Computed values

We ran r2SCAN+rVV10 on a V<sub>2</sub>AlC(0001)/TiN(100) junction and found that its work of separation W<sub>sep</sub> is 3.06 J m-2, its shortest distance across the interface is 2.05 Å and its contact potential V<sub>c</sub> is 1.97 eV.
When a MgSe(100)/Sb<sub>2</sub>Te<sub>3</sub>(0001) junction is calculated with r2SCAN+rVV10, the work of separation W<sub>sep</sub> is 0.316 J m-2, the shortest distance across the interface is 3.40 Å and the interface dipole potential is 0.0269 eV.